Simulation summary

PET-MAD-S 1.6 (machine-learned potential) predicts that CuAu3InSb in R3m (remark: doubtful: the cell and its end members may not have kept one structure) has a ΔE_mix vs. F-43m Cu4InSb and F-43m Au4InSb of -21.57 meV/atom.